Relaxed structures from a DFT study of an adatom of Si on free-standing monolayer MoSi2N4

They can include metastable forms and reference structures, such as a clean host or a free molecule. Learned potentials proposed many of the starting structures, and made any amorphous part.

A slab (Mo36N144Si73, charge -2, net moment 2 μB), relaxed in r2SCAN+rVV10:
253
Lattice="17.3378 0 0 -8.6689 15.015 0 0 0 23" pbc="T T F"
N 1.451 0.831 6.442
N 15.888 0.831 6.442
N 0 3.343 6.442
N 4.336 0.834 6.462
N 7.224 0.834 6.464
N 10.114 0.834 6.464
N 13.002 0.834 6.462
N 2.89 3.337 6.464
N 5.779 3.337 6.465
N 8.669 3.337 6.464
N 11.559 3.337 6.465
N 14.449 3.337 6.464
N -1.445 5.841 6.462
N 1.445 5.841 6.462
N 4.334 5.839 6.465
N 7.224 5.839 6.464
N 10.114 5.839 6.464
N 13.004 5.839 6.465
N -2.89 8.342 6.464
N 0 8.343 6.463
N 2.89 8.342 6.464
N 5.78 8.342 6.464
N 8.669 8.342 6.464
N 11.559 8.342 6.464
N -4.334 10.844 6.464
N -1.445 10.844 6.463
N 1.445 10.844 6.463
N 4.335 10.844 6.464
N 7.225 10.845 6.465
N 10.114 10.845 6.465
N -5.778 13.346 6.462
N -2.889 13.346 6.463
N 0 13.347 6.463
N 2.889 13.346 6.463
N 5.778 13.346 6.462
N 8.669 13.347 6.464
Si 0 1.669 6.939
Si 2.887 1.667 6.977
Si 5.777 1.668 6.975
Si 8.669 1.668 6.973
Si 11.561 1.667 6.975
Si 14.451 1.667 6.977
Si -1.442 4.17 6.977
Si 1.442 4.17 6.977
Si 4.331 4.169 6.977
Si 7.223 4.17 6.974
Si 10.115 4.17 6.974
Si 13.007 4.169 6.977
Si -2.887 6.672 6.975
Si 0 6.672 6.975
Si 2.888 6.672 6.975
Si 5.778 6.673 6.974
Si 8.669 6.673 6.973
Si 11.56 6.673 6.974
Si -4.334 9.176 6.973
Si -1.444 9.175 6.973
Si 1.445 9.175 6.973
Si 4.334 9.176 6.973
Si 7.224 9.178 6.974
Si 10.114 9.178 6.974
Si -5.779 11.681 6.975
Si -2.89 11.679 6.973
Si 0 11.678 6.972
Si 2.89 11.679 6.973
Si 5.78 11.681 6.975
Si 8.669 11.682 6.977
Si -7.224 14.184 6.977
Si -4.336 14.182 6.975
Si -1.445 14.181 6.973
Si 1.446 14.181 6.973
Si 4.336 14.182 6.975
Si 7.224 14.184 6.977
N 0.001 1.669 8.654
N 2.888 1.664 8.701
N 5.777 1.668 8.702
N 8.669 1.668 8.702
N 11.561 1.668 8.702
N 14.45 1.664 8.701
N -1.44 4.171 8.701
N 1.44 4.172 8.701
N 4.332 4.169 8.704
N 7.223 4.17 8.702
N 10.115 4.17 8.702
N 13.006 4.17 8.704
N -2.888 6.672 8.702
N 0 6.674 8.702
N 2.888 6.672 8.702
N 5.778 6.673 8.702
N 8.669 6.673 8.701
N 11.56 6.673 8.702
N -4.333 9.176 8.701
N -1.444 9.177 8.701
N 1.445 9.176 8.701
N 4.334 9.176 8.701
N 7.224 9.177 8.702
N 10.114 9.177 8.702
N -5.779 11.681 8.702
N -2.889 11.679 8.702
N 0 11.678 8.701
N 2.889 11.678 8.701
N 5.78 11.68 8.702
N 8.669 11.681 8.704
N -7.221 14.185 8.701
N -4.334 14.181 8.702
N -1.444 14.18 8.702
N 1.445 14.18 8.701
N 4.334 14.181 8.702
N 7.221 14.185 8.701
Mo 0 0.033 9.938
Mo 5.778 0 9.948
Mo 8.669 0 9.947
Mo 11.56 0 9.948
Mo -1.416 2.486 9.939
Mo 1.417 2.486 9.938
Mo 7.222 2.501 9.947
Mo 10.116 2.501 9.947
Mo 5.776 5.003 9.948
Mo 8.669 5.004 9.946
Mo 11.562 5.003 9.948
Mo -4.332 7.507 9.946
Mo -1.444 7.506 9.947
Mo 1.444 7.506 9.947
Mo 4.333 7.507 9.946
Mo 7.224 7.508 9.946
Mo 10.115 7.508 9.946
Mo -5.779 10.012 9.947
Mo -2.889 10.01 9.947
Mo 0 10.01 9.947
Mo 2.889 10.01 9.947
Mo 5.779 10.012 9.946
Mo 8.669 10.014 9.948
Mo -4.335 12.514 9.948
Mo -1.445 12.513 9.947
Mo 1.445 12.513 9.947
Mo 4.335 12.514 9.948
Mo 2.886 0.002 9.951
Mo 14.452 0.002 9.951
Mo 4.328 2.501 9.95
Mo 13.01 2.501 9.95
Mo -2.884 5 9.95
Mo 0 5.001 9.951
Mo 2.885 5 9.95
Mo -7.226 12.52 9.95
Mo 7.226 12.52 9.95
N 0.001 1.669 11.104
N 2.872 1.663 11.201
N 5.78 1.668 11.191
N 8.669 1.668 11.19
N 11.559 1.668 11.191
N 14.466 1.663 11.201
N -1.43 4.159 11.201
N 1.431 4.159 11.201
N 4.331 4.169 11.192
N 7.224 4.17 11.19
N 10.114 4.17 11.19
N 13.007 4.169 11.193
N -2.889 6.674 11.191
N 0 6.675 11.191
N 2.89 6.674 11.191
N 5.779 6.673 11.19
N 8.669 6.673 11.19
N 11.56 6.673 11.19
N -4.334 9.176 11.19
N -1.444 9.177 11.191
N 1.445 9.177 11.191
N 4.334 9.176 11.19
N 7.224 9.177 11.19
N 10.114 9.177 11.19
N -5.779 11.679 11.191
N -2.889 11.678 11.191
N 0 11.678 11.192
N 2.889 11.678 11.191
N 5.779 11.678 11.191
N 8.669 11.683 11.193
N -7.228 14.199 11.201
N -4.333 14.18 11.192
N -1.444 14.18 11.191
N 1.445 14.18 11.191
N 4.333 14.18 11.191
N 7.228 14.199 11.201
Si 2.838 1.661 12.941
Si 5.766 1.666 12.925
Si 8.669 1.667 12.924
Si 11.572 1.666 12.925
Si 14.5 1.661 12.941
Si -1.413 4.13 12.941
Si 1.413 4.13 12.94
Si 4.319 4.162 12.928
Si 7.219 4.168 12.924
Si 10.119 4.168 12.924
Si 13.019 4.162 12.928
Si -2.881 6.663 12.925
Si 0 6.659 12.929
Si 2.881 6.663 12.925
Si 5.775 6.671 12.923
Si 8.669 6.673 12.923
Si 11.564 6.671 12.924
Si -4.333 9.177 12.924
Si -1.444 9.172 12.925
Si 1.444 9.172 12.925
Si 4.333 9.177 12.924
Si 7.224 9.181 12.923
Si 10.114 9.181 12.924
Si -5.784 11.692 12.925
Si -2.893 11.681 12.926
Si 0 11.678 12.925
Si 2.893 11.681 12.926
Si 5.784 11.691 12.925
Si 8.669 11.697 12.928
Si -7.243 14.23 12.941
Si -4.347 14.188 12.93
Si -1.449 14.182 12.926
Si 1.449 14.182 12.926
Si 4.347 14.188 12.929
Si 7.243 14.229 12.941
N 4.328 0.838 13.417
N 7.223 0.836 13.424
N 10.116 0.836 13.424
N 13.01 0.838 13.417
N 2.884 3.334 13.429
N 5.777 3.337 13.423
N 8.669 3.337 13.424
N 11.561 3.337 13.423
N 14.454 3.334 13.429
N -1.445 5.832 13.416
N 1.445 5.832 13.416
N 4.333 5.837 13.423
N 7.224 5.839 13.423
N 10.114 5.839 13.423
N 13.005 5.837 13.423
N -2.89 8.34 13.424
N 0 8.339 13.425
N 2.89 8.34 13.424
N 5.78 8.342 13.423
N 8.669 8.342 13.423
N 11.558 8.342 13.424
N -4.336 10.845 13.424
N -1.445 10.844 13.425
N 1.446 10.844 13.425
N 4.337 10.845 13.424
N 7.226 10.847 13.423
N 10.112 10.847 13.423
N -2.892 13.348 13.425
N 0 13.347 13.426
N 2.892 13.348 13.425
N -5.786 13.35 13.417
N 5.786 13.35 13.417
N 8.669 13.353 13.428
N 1.453 0.83 13.517
N 15.885 0.83 13.516
N 0 3.346 13.515
Si 0 1.669 14.233
Si -0.005 1.674 16.558

A slab (Mo36N144Si73, charge +2), relaxed in HSE06:
253
Lattice="17.2989 0 0 -8.6494 14.9813 0 0 0 23" pbc="T T F"
N 1.441 0.838 7.272
N 4.324 0.837 7.293
N 7.204 0.837 7.305
N 10.086 0.837 7.305
N 12.965 0.837 7.293
N 15.848 0.838 7.272
N -0.005 3.34 7.276
N 2.882 3.335 7.293
N 5.763 3.333 7.306
N 8.645 3.333 7.309
N 11.526 3.333 7.306
N 14.408 3.335 7.293
N -1.448 5.833 7.293
N 1.438 5.833 7.292
N 4.322 5.828 7.305
N 7.204 5.828 7.309
N 10.085 5.828 7.309
N 12.967 5.828 7.305
N -2.889 8.325 7.297
N -0.005 8.327 7.294
N 2.879 8.325 7.297
N 5.763 8.324 7.305
N 8.645 8.324 7.306
N 11.526 8.324 7.305
N -4.327 10.819 7.292
N -1.445 10.822 7.294
N 1.436 10.822 7.294
N 4.317 10.819 7.292
N 7.202 10.818 7.293
N 10.087 10.818 7.293
N -5.764 13.315 7.276
N -2.884 13.319 7.292
N -0.005 13.32 7.297
N 2.874 13.319 7.293
N 5.755 13.315 7.276
N 8.645 13.315 7.271
Si -0.005 1.672 7.739
Si -7.208 14.149 7.739
Si 7.199 14.149 7.739
Si 2.882 1.67 7.764
Si 5.764 1.669 7.785
Si 8.645 1.67 7.79
Si 11.526 1.669 7.786
Si 14.407 1.67 7.765
Si -1.448 4.169 7.765
Si 1.438 4.169 7.765
Si 4.323 4.165 7.786
Si 7.204 4.165 7.792
Si 10.085 4.165 7.792
Si 12.967 4.165 7.786
Si -2.889 6.662 7.781
Si -0.005 6.664 7.775
Si 2.88 6.662 7.781
Si 5.763 6.66 7.79
Si 8.645 6.66 7.792
Si 11.526 6.66 7.79
Si -4.329 9.156 7.781
Si -1.446 9.158 7.778
Si 1.437 9.158 7.778
Si 4.32 9.156 7.781
Si 7.204 9.155 7.786
Si 10.086 9.155 7.785
Si -5.768 11.651 7.765
Si -2.885 11.653 7.775
Si -0.005 11.655 7.778
Si 2.876 11.653 7.775
Si 5.758 11.651 7.765
Si 8.645 11.65 7.764
Si -4.325 14.151 7.765
Si -1.444 14.152 7.78
Si 1.435 14.152 7.781
Si 4.315 14.151 7.765
N -0.005 1.678 9.481
N 2.885 1.671 9.512
N 5.758 1.672 9.53
N 8.645 1.671 9.532
N 11.531 1.672 9.53
N 14.405 1.671 9.512
N -1.45 4.167 9.51
N 1.441 4.167 9.51
N 4.322 4.16 9.53
N 7.203 4.164 9.534
N 10.086 4.164 9.534
N 12.967 4.16 9.53
N -2.89 6.661 9.523
N -0.005 6.662 9.517
N 2.881 6.661 9.523
N 5.765 6.659 9.532
N 8.645 6.661 9.534
N 11.525 6.659 9.532
N -4.331 9.156 9.522
N -1.447 9.158 9.519
N 1.438 9.158 9.519
N 4.322 9.156 9.523
N 7.208 9.159 9.53
N 10.081 9.159 9.53
N 8.645 11.647 9.512
N -5.77 11.65 9.51
N -2.887 11.655 9.517
N -0.005 11.656 9.519
N 2.878 11.655 9.517
N 5.761 11.65 9.51
N -7.203 14.146 9.481
N 7.194 14.147 9.481
N -4.325 14.154 9.51
N -1.446 14.154 9.522
N 1.436 14.154 9.522
N 4.315 14.154 9.51
Mo 2.883 0.003 10.727
Mo 14.406 0.003 10.727
Mo 17.294 0.003 10.68
Mo 1.44 2.504 10.727
Mo 15.85 2.504 10.727
Mo -0.005 4.997 10.742
Mo -1.447 7.493 10.75
Mo 1.437 7.493 10.75
Mo -2.888 9.99 10.75
Mo -0.005 9.99 10.749
Mo 2.879 9.99 10.75
Mo -4.329 12.487 10.742
Mo -1.446 12.487 10.75
Mo 1.437 12.487 10.75
Mo 4.319 12.487 10.742
Mo 7.201 12.483 10.727
Mo 10.088 12.483 10.727
Mo 5.763 0.004 10.751
Mo 8.645 0.003 10.756
Mo 11.527 0.004 10.751
Mo 4.316 2.497 10.765
Mo 7.202 2.5 10.763
Mo 10.088 2.5 10.763
Mo 12.974 2.497 10.765
Mo 2.88 4.997 10.751
Mo 5.761 4.995 10.763
Mo 8.645 4.997 10.766
Mo 11.528 4.995 10.763
Mo 14.41 4.997 10.751
Mo 4.321 7.493 10.756
Mo 7.204 7.495 10.763
Mo 10.085 7.494 10.763
Mo 12.969 7.493 10.756
Mo 5.762 9.989 10.751
Mo 8.645 9.995 10.765
Mo 11.528 9.989 10.751
N -0.005 1.646 11.918
N -7.231 14.163 11.917
N 7.222 14.163 11.918
N 2.84 1.645 12.006
N 14.45 1.645 12.007
N 5.755 1.662 11.993
N 8.645 1.665 11.992
N 11.534 1.662 11.993
N -1.444 4.158 11.973
N 1.435 4.158 11.973
N 4.312 4.161 11.993
N 7.201 4.163 11.996
N 10.088 4.163 11.997
N 12.977 4.161 11.993
N -2.886 6.66 11.984
N -0.005 6.658 11.978
N 2.877 6.66 11.984
N 5.76 6.662 11.992
N 8.645 6.663 11.996
N 11.53 6.662 11.992
N -4.33 9.16 11.984
N -1.447 9.158 11.98
N 1.437 9.158 11.98
N 4.32 9.16 11.984
N 7.202 9.166 11.993
N 10.088 9.166 11.993
N -5.776 11.66 11.973
N -2.891 11.657 11.978
N -0.005 11.655 11.98
N 2.881 11.657 11.978
N 5.766 11.66 11.973
N 8.645 11.699 12.006
N -4.336 14.153 11.973
N -1.448 14.151 11.984
N 1.439 14.151 11.984
N 4.327 14.153 11.973
Si -0.005 1.725 13.581
Si -7.163 14.123 13.58
Si 7.153 14.123 13.581
Si 2.905 1.683 13.731
Si 5.768 1.67 13.727
Si 8.645 1.668 13.729
Si 11.521 1.67 13.727
Si 14.385 1.683 13.731
Si -1.454 4.18 13.702
Si 1.444 4.18 13.702
Si 4.325 4.169 13.727
Si 7.205 4.165 13.733
Si 10.085 4.165 13.733
Si 12.964 4.169 13.728
Si -2.89 6.665 13.719
Si -0.005 6.667 13.713
Si 2.88 6.665 13.719
Si 5.762 6.661 13.729
Si 8.645 6.659 13.733
Si 11.527 6.661 13.729
Si -4.327 9.155 13.719
Si -1.446 9.159 13.716
Si 1.436 9.159 13.716
Si 4.317 9.155 13.719
Si 7.202 9.151 13.727
Si 10.088 9.151 13.727
Si -5.761 11.641 13.702
Si 5.751 11.641 13.702
Si 8.645 11.625 13.73
Si -2.883 11.652 13.712
Si -0.005 11.654 13.716
Si 2.873 11.652 13.713
Si -4.312 14.15 13.702
Si -1.442 14.151 13.719
Si 1.433 14.151 13.719
Si 4.302 14.151 13.702
N 4.31 0.828 14.225
N 7.201 0.832 14.217
N 10.088 0.832 14.217
N 12.979 0.828 14.226
N -0.005 3.32 14.187
N 2.867 3.327 14.225
N 5.757 3.33 14.222
N 8.645 3.33 14.222
N 11.532 3.33 14.222
N 14.422 3.327 14.226
N -1.445 5.827 14.207
N 1.435 5.827 14.207
N 4.317 5.829 14.217
N 7.202 5.83 14.222
N 10.088 5.83 14.222
N 12.973 5.829 14.217
N -2.887 8.326 14.21
N -0.005 8.325 14.206
N 2.877 8.327 14.21
N 5.76 8.329 14.217
N 8.645 8.33 14.222
N 11.529 8.329 14.217
N -4.33 10.825 14.207
N -1.447 10.823 14.206
N 1.437 10.823 14.206
N 4.32 10.825 14.207
N 7.202 10.835 14.226
N 10.088 10.835 14.225
N -5.782 13.326 14.187
N -2.89 13.319 14.207
N -0.005 13.318 14.21
N 2.881 13.319 14.207
N 5.772 13.326 14.187
N 1.348 0.784 14.263
N 15.94 0.784 14.264
N 8.645 13.422 14.264
Si 17.294 0.003 15.729

A slab (Mo36N144Si73, charge +1, net moment 1 μB), relaxed in HSE06:
253
Lattice="17.2989 0 0 -8.6494 14.9813 0 0 0 23" pbc="T T F"
N 1.442 0.831 7.037
N 4.326 0.831 7.038
N 7.208 0.832 7.042
N 10.091 0.832 7.042
N 12.974 0.832 7.042
N 15.856 0.831 7.037
N -0.001 3.329 7.038
N 2.884 3.329 7.038
N 5.767 3.329 7.042
N 8.65 3.329 7.044
N 11.532 3.329 7.044
N 14.415 3.329 7.042
N -1.442 5.826 7.043
N 1.442 5.827 7.04
N 4.326 5.826 7.043
N 7.208 5.826 7.044
N 10.091 5.826 7.045
N 12.974 5.826 7.044
N -2.884 8.322 7.044
N 0 8.322 7.042
N 2.884 8.322 7.042
N 5.767 8.322 7.044
N 8.65 8.322 7.045
N 11.532 8.322 7.045
N -4.325 10.819 7.044
N -1.442 10.818 7.042
N 1.442 10.819 7.042
N 4.325 10.818 7.042
N 7.208 10.819 7.044
N 10.091 10.818 7.044
N -5.766 13.315 7.039
N -2.882 13.315 7.04
N 0 13.316 7.042
N 2.883 13.316 7.042
N 5.765 13.315 7.04
N 8.649 13.315 7.039
Si -0.001 1.664 7.522
Si 2.885 1.664 7.522
Si 5.768 1.664 7.529
Si 8.65 1.664 7.532
Si 11.532 1.664 7.532
Si 14.414 1.664 7.529
Si -1.443 4.161 7.529
Si 1.442 4.162 7.524
Si 4.326 4.161 7.529
Si 7.209 4.161 7.533
Si 10.091 4.161 7.534
Si 12.973 4.161 7.533
Si -2.884 6.658 7.534
Si 0 6.658 7.53
Si 2.884 6.658 7.53
Si 5.767 6.658 7.534
Si 8.65 6.658 7.535
Si 11.532 6.658 7.535
Si -4.325 9.154 7.534
Si -1.442 9.154 7.532
Si 1.442 9.155 7.532
Si 4.325 9.154 7.532
Si 7.208 9.154 7.534
Si 10.091 9.154 7.535
Si -5.766 11.65 7.531
Si -2.883 11.65 7.531
Si 0 11.651 7.531
Si 2.883 11.651 7.531
Si 5.766 11.65 7.531
Si 8.65 11.65 7.531
Si -7.208 14.147 7.524
Si -4.323 14.147 7.525
Si -1.44 14.148 7.53
Si 1.442 14.148 7.532
Si 4.324 14.148 7.53
Si 7.206 14.147 7.525
N -0.003 1.665 9.261
N 2.886 1.665 9.262
N 5.766 1.666 9.268
N 8.65 1.665 9.27
N 11.532 1.665 9.27
N 14.416 1.666 9.268
N -1.443 4.159 9.269
N 1.442 4.162 9.263
N 4.326 4.159 9.269
N 7.208 4.161 9.272
N 10.091 4.162 9.272
N 12.974 4.161 9.272
N -2.884 6.657 9.272
N -0.001 6.657 9.269
N 2.884 6.657 9.269
N 5.767 6.657 9.272
N 8.65 6.658 9.273
N 11.532 6.658 9.273
N -4.326 9.154 9.273
N -1.442 9.154 9.27
N 1.442 9.154 9.269
N 4.325 9.154 9.27
N 7.209 9.154 9.273
N 10.091 9.155 9.273
N -5.769 11.651 9.271
N -2.884 11.651 9.269
N 0 11.651 9.269
N 2.883 11.651 9.269
N 5.767 11.651 9.269
N 8.652 11.651 9.271
N -7.208 14.146 9.264
N -4.324 14.147 9.264
N -1.441 14.148 9.269
N 1.442 14.148 9.269
N 4.324 14.148 9.268
N 7.207 14.147 9.264
Mo 2.886 -0.001 10.488
Mo 5.768 -0.001 10.497
Mo 8.65 -0.001 10.5
Mo 11.532 -0.001 10.5
Mo 14.414 -0.001 10.497
Mo 17.296 -0.001 10.488
Mo -1.443 2.496 10.498
Mo 1.442 2.498 10.486
Mo 4.326 2.496 10.498
Mo 7.209 2.497 10.501
Mo 10.091 2.497 10.501
Mo 12.973 2.497 10.501
Mo -2.883 4.993 10.503
Mo -0.001 4.993 10.497
Mo 2.884 4.993 10.497
Mo 5.766 4.993 10.503
Mo 8.65 4.993 10.503
Mo 11.532 4.993 10.503
Mo -4.325 7.49 10.503
Mo -1.442 7.489 10.501
Mo 1.442 7.489 10.499
Mo 4.325 7.489 10.501
Mo 7.208 7.49 10.503
Mo 10.091 7.49 10.504
Mo -5.767 9.987 10.504
Mo -2.883 9.986 10.501
Mo 0 9.986 10.5
Mo 2.883 9.986 10.5
Mo 5.766 9.986 10.501
Mo 8.65 9.987 10.504
Mo -7.208 12.484 10.503
Mo -4.325 12.483 10.498
Mo -1.441 12.483 10.499
Mo 1.442 12.483 10.5
Mo 4.325 12.483 10.499
Mo 7.208 12.483 10.498
N 0.017 1.654 11.723
N 2.866 1.654 11.723
N 5.766 1.663 11.731
N 8.649 1.664 11.732
N 11.533 1.664 11.732
N 14.416 1.663 11.731
N -1.437 4.158 11.735
N 1.442 4.155 11.724
N 4.32 4.158 11.735
N 7.207 4.16 11.734
N 10.091 4.161 11.734
N 12.975 4.16 11.734
N -2.882 6.657 11.734
N 0 6.655 11.731
N 2.883 6.655 11.731
N 5.765 6.657 11.734
N 8.649 6.658 11.735
N 11.533 6.658 11.735
N -4.324 9.155 11.734
N -1.441 9.154 11.732
N 1.442 9.153 11.731
N 4.325 9.154 11.732
N 7.208 9.155 11.734
N 10.091 9.156 11.736
N -5.766 11.655 11.735
N -2.884 11.652 11.731
N 0 11.651 11.731
N 2.883 11.651 11.731
N 5.767 11.652 11.731
N 8.649 11.655 11.735
N -4.328 14.149 11.726
N -1.442 14.148 11.73
N 1.442 14.148 11.731
N 4.326 14.148 11.73
N 7.211 14.149 11.725
N -7.208 14.176 11.73
Si -0.058 1.686 13.421
Si 2.941 1.686 13.421
Si 1.442 4.17 13.447
Si -7.208 14.094 13.428
Si 5.784 1.666 13.463
Si 8.654 1.664 13.467
Si 11.528 1.664 13.467
Si 14.398 1.666 13.463
Si -1.453 4.17 13.467
Si 4.336 4.17 13.467
Si 7.213 4.163 13.468
Si 10.091 4.161 13.469
Si 12.969 4.163 13.468
Si -2.885 6.659 13.469
Si -0.001 6.66 13.464
Si 2.884 6.66 13.464
Si 5.769 6.659 13.468
Si 8.65 6.657 13.47
Si 11.532 6.657 13.47
Si -4.324 9.151 13.469
Si -1.441 9.154 13.467
Si 1.442 9.155 13.465
Si 4.324 9.154 13.467
Si 7.207 9.151 13.469
Si 10.091 9.15 13.47
Si -5.762 11.639 13.467
Si -2.879 11.648 13.465
Si 0.001 11.65 13.465
Si 2.882 11.65 13.465
Si 5.763 11.648 13.465
Si 8.646 11.639 13.467
Si -4.314 14.142 13.453
Si -1.437 14.146 13.464
Si 1.442 14.147 13.466
Si 4.32 14.146 13.464
Si 7.197 14.142 13.453
N 1.442 0.844 14.047
N 4.331 0.829 13.955
N 7.212 0.829 13.962
N 10.091 0.83 13.961
N 12.97 0.829 13.962
N 15.851 0.829 13.955
N 0.004 3.322 13.968
N 2.879 3.322 13.967
N 5.767 3.327 13.964
N 8.65 3.328 13.963
N 11.532 3.328 13.963
N 14.415 3.327 13.964
N -1.441 5.826 13.965
N 1.442 5.821 13.959
N 4.324 5.826 13.965
N 7.208 5.825 13.964
N 10.091 5.825 13.964
N 12.974 5.825 13.964
N -2.882 8.322 13.963
N 0.001 8.321 13.961
N 2.882 8.321 13.96
N 5.765 8.322 13.963
N 8.649 8.322 13.964
N 11.533 8.322 13.965
N -4.323 10.819 13.965
N -1.441 10.818 13.961
N 1.442 10.818 13.96
N 4.324 10.818 13.961
N 7.206 10.819 13.964
N 10.091 10.82 13.966
N -5.767 13.32 13.968
N -2.883 13.315 13.959
N 0 13.314 13.96
N 2.883 13.314 13.96
N 5.766 13.315 13.959
N 8.65 13.32 13.968
Si 1.44 1.095 15.963
